| formula | symmetry | case | theory | volume [Å³/atom] |
|---|---|---|---|---|
| orthorhombic Zr3Se | Cmcm | +3% uniaxial deformation along [010] | r2SCAN meta-GGA | 21 |
| monoclinic NbMo2Pt2Si6 | Cm | - | r2SCAN meta-GGA | 14 |
| trigonal Sn2As2Te5 | P3m1 | P3m1-ordered, unlike-pair fraction 36% | rev-vdW-DF2 | 30 |
| Zr2TaS5Te | Cm | - | HSE06+D3(BJ) | 21 |